Computed values

- a free-standing (101) film of 6 cation layers cut from tetragonal (P42/nmc) HfO2, indexed on a 3.6 × 3.6 × 5.2 Å cell, bare, doped with 2 Nd for Hf and 1 O vacancy per 45 Å² cell, dopants in the second cation layer: r2SCAN+rVV10 (remark: not checked against measurements; the doped film is only metastable) solution energy (taking up hexagonal Nd2O3 and giving off monoclinic HfO2) -0.528 eV per Nd, dopant-induced shift in the vacuum-level step ΔE_vac (dopant side minus far side) -1.35 eV